Simulation summary

Crystal, Space group, System, Theory, Remark, Result
hexagonal plumbous oxide (PbO), #186, "two-dimensional crystal, number of layers: 2", vdW-DF-cx, -, harmonic average of the effective mass of holes over crystal directions 2.732 m0
monoclinic AgScF4, #14, -, GGA-PBEsol, -, harmonic average of the effective mass of holes over crystal directions 2.602 m0; shear modulus (VRH average) 15.88 GPa; E_VRH 40.72 GPa; VRH Poisson's ratio 0.282; polycrystalline longitudinal sound velocity 3.454 km s⁻¹
tetragonal Zn2CdMg2Se5, #119, -, PBEsol+D3, -, harmonic average of the effective mass of holes over crystal directions 0.360 m0
tetragonal Al8GaInN10, #83, -, r²SCAN, -, harmonic average of the effective mass of holes over crystal directions 1.581 m0; GaAl4N5–InAl4N5 mixing energy (I4/m endmembers as reference) 11.54 meV/atom
orthorhombic dibarium stannate (Ba2SnO4), #40, -, GAM, -, harmonic average of the effective mass of holes over crystal directions 1.028 m0
orthorhombic Hf2ZnO5, #63, -, r²SCAN, doubtful, harmonic average of the effective mass of holes over crystal directions 2.751 m0
rhombohedral GaInSSe2, #160, -, LDA, -, harmonic average of the effective mass of holes over crystal directions 0.496 m0
antifluorite dipotassium polonide, -, -, r²SCAN+D4, doubtful, harmonic average of the effective mass of holes over crystal directions 2.279 m0
monoclinic GaIn2TeSe2, #8, -, r²SCAN+D3(BJ), -, harmonic average of the effective mass of holes over crystal directions 0.227 m0
monoclinic SnSSe, #12, "two-dimensional crystal, number of layers: 2", r²SCAN+D3(BJ), -, harmonic average of the effective mass of holes over crystal directions 0.376 m0
hexagonal NaIBr2, #194, -, GGA-PBEsol, -, harmonic average of the effective mass of holes over crystal directions 1.472 m0; C11 11.83 GPa; C12 7.11 GPa; C13 12.69 GPa; C33 52.17 GPa
monoclinic GaInSSe, #8, -, r²SCAN+D3(BJ), -, harmonic average of the effective mass of holes over crystal directions 0.335 m0
InSb3Se6, P21/m, -, N12, doubtful, harmonic average of the effective mass of holes over crystal directions 0.731 m0
triclinic Ga2Al2PAs2Sb, #1, -, GGA-PBEsol, -, harmonic average of the effective mass of holes over crystal directions 0.169 m0; Ga4PAs2Sb–Al4PAs2Sb mixing energy (I-4 endmembers as reference) 3.898 meV/atom
monoclinic Cu2MgSiSe3Te, #8, -, PBEsol+U, doubtful, harmonic average of the effective mass of holes over crystal directions 0.344 m0
orthorhombic aluminium orthovanadate (AlVO4), #63, -, revTPSS, -, harmonic average of the effective mass of holes over crystal directions 1.866 m0